| compound | symmetry | system | functional | remark | formation enthalpy [eV] |
|---|---|---|---|---|---|
| ordered Mg0.25Hg0.75S | #215 | neutral S monovacancy (V_S), S-rich conditions | r²SCAN+rVV10 | - | 1.83 |
| BiTaO4 | P-1 | neutral Ta vacancy, site 2i at 0.26 0.68 0.31, Ta-rich | r²SCAN | - | 14.43 |
| barium rhodium silicide BaRh2Si2 | #14 | neutral Ba monovacancy (V_Ba), Ba-rich conditions | r²SCAN | - | 3.55 |
| Al2GeS | I-42d | neutral Al vacancy, Al-rich | r²SCAN | - | 2.34 |
| Dy-Zn compound DyZn2 | #74 | neutral Zn monovacancy (V_Zn), Zn-rich conditions | r²SCAN | - | 1.77 |
| strontium yttrium gallium telluride Sr2YGaTe5 | #36 | neutral Sr monovacancy (V_Sr), 4a site (0, 0.12, 0), Sr-rich conditions | r²SCAN+rVV10 | - | 5.92 |
| AlAg2BS4 | #82 | neutral Al monovacancy (V_Al), Al-rich conditions | r²SCAN | - | 5.17 |
| 1T-silicon ditelluride | - | neutral Si monovacancy (V_Si), Si-rich conditions | r²SCAN+rVV10 | ends as Te on Si's site beside a vacancy of Te | 0.87 |
| thallium scandium fluoride TlScF4 | #15 | neutral F monovacancy (V_F), Wyckoff site 8f, x = 0.11, y = 0.38, z = 0.93, F-rich chemical potential | r²SCAN | - | 5.82 |
| CaPtSi3 | I4mm | neutral Ca vacancy, Ca-rich | r²SCAN | - | 3.38 |
| La2ScMgO | P4/mmm | neutral Mg vacancy, Mg-rich | r²SCAN | - | 1.49 |
| Rh2Sn | Pnma | neutral Rh vacancy, site 4c at 0.17 0.25 0.57, Rh-rich | r²SCAN | - | 0.56 |
| ordered Cd0.25Zn0.75S | #215 | neutral Cd monovacancy (V_Cd), Cd-rich conditions | r²SCAN | - | 4.15 |
| 1T-hafnium(IV) selenide | #164 | neutral Se monovacancy (V_Se), Se-rich conditions | r²SCAN+rVV10 | - | 3.69 |
| C4H4O2N2 | #2 | neutral C monovacancy (V_C), C-rich chemical potentials, position 2i, (x, y, z) = (0.25, 0.93, 0.19) | r²SCAN+rVV10 | - | -0.06 |
| sodium tin antimonide Na8SnSb4 | #227 | neutral Sn monovacancy (V_Sn), Sn-rich conditions | r²SCAN+rVV10 | ends as Sb on Sn's site beside a vacancy of Sb | 1.68 |
| MoZnTeO6 | #18 | neutral Mo monovacancy (V_Mo), Mo-rich conditions | r²SCAN+rVV10 | - | 10.61 |
| cadmium diarsenide (CdAs2) | #98 | neutral As monovacancy (V_As), As-rich conditions | r²SCAN+rVV10 | - | 1.66 |
| strontium zinc germanide SrZn2Ge2 | #139 | neutral Zn monovacancy (V_Zn), Zn-rich conditions | r²SCAN | - | 0.29 |
| copper magnesium oxide Cu2MgO3 | #59 | neutral Mg monovacancy (V_Mg), Mg-rich conditions | r²SCAN | - | 6.88 |
| BaNi2P2O8 | #148 | neutral P monovacancy (V_P), P-rich conditions | r²SCAN+U | - | 12.34 |
| La-Ni-Ga compound LaNiGa2 | #65 | neutral La monovacancy (V_La), La-rich conditions | r²SCAN | - | 4.12 |
| CaMn2Ge2 | I4/mmm | neutral Mn vacancy, Mn-rich | r²SCAN | - | 1.43 |
| Sr-Pd-In compound Sr2Pd2In | #15 | neutral In monovacancy (V_In), In-rich conditions | r²SCAN | - | 2.30 |